Calculated properties

wurtz-stannite Cu<sub>2</sub>MgSiSe<sub>4</sub>; MPB, on r²SCAN with the gap of HSE06; minimum waveguide pitch (two guides, λ = 1310 nm): 1332 nm
YSbSe<sub>3</sub> in Pnma; MPB, on r²SCAN with the gap of HSE06; minimum waveguide pitch (two guides, λ = 1310 nm): 833 nm